Computed values

the gas-phase silylation ScCp3 + SiH4 → Sc(SiH3)Cp2 + CpH was studied in transition-state theory with Eckart tunneling on PW6B95-D3(BJ)//ωB97X-D3(BJ) (remark: not checked against measurements), where its log10(k_∞/cm³ molecule⁻¹ s⁻¹) at 100 °C equals -27.6, its log10(k_∞/cm³ molecule⁻¹ s⁻¹) at 200 °C equals -24.5, its log10(k_∞/cm³ molecule⁻¹ s⁻¹) at 300 °C equals -22.5 and its log10(k_∞/cm³ molecule⁻¹ s⁻¹) at 400 °C equals -21.0.